Calculated properties

We ran r²SCAN on YZr$_{3}$F$_{15}$ in P$\bar{1}$ and found that its per-atom electron population of the occupied Y(4d) states is 0.9, its normalized first moment of the occupied Y 4d projected density of states about the VBM is -2.57 eV, its per-atom electron population of the occupied Zr(4d) states is 1.4, its normalized first moment of the occupied Zr 4d projected density of states about the VBM is -3.04 eV, its per-atom electron population of the occupied F(2p) states is 5.5 and its normalized first moment of the occupied F 2p projected density of states about the VBM is -1.74 eV.

We ran r2SCAN+rVV10 on C$_{12}$H$_{9}$ClN$_{4}$Pt in C2/c and found that its per-atom electron population of the occupied Pt(5d) states is 8.5, its normalized first moment of the occupied Pt 5d projected density of states about the VBM is -1.92 eV, its per-atom electron population of the occupied C(2p) states is 2.8, its normalized first moment of the occupied C 2p projected density of states about the VBM is -5.31 eV, its per-atom electron population of the occupied N(2p) states is 3.1 and its normalized first moment of the occupied N 2p projected density of states about the VBM is -6.34 eV.